We ran r2SCAN+U+rVV10 on RbMnBrCl2 (R-3m) and found that its computed smallest valence-to-conduction band separation at the same k-point is 4.35 eV.